In2AlGaO6 (R3) by PBE+D3(BJ) (remark: doubtful: it includes the strain energy of another functional's geometry) → ΔE_mix vs. R32 InGaO3 and R32 InAlO3 -1.192 meV atom⁻¹